Calculated properties

Formula; Space group; Case; Method; Remark; Surface energy [J/m2]
MoTi4HfN6(100); C2/m, No. 12; 9.1 Å film; r2SCAN+D3(BJ)-ATM; -; 2.91
Al2Ta4CN(11-20); P-3m1, No. 164; 4.5 Å film; DFT-HSE06; doubtful: it includes the strain energy of another functional's geometry; 2.60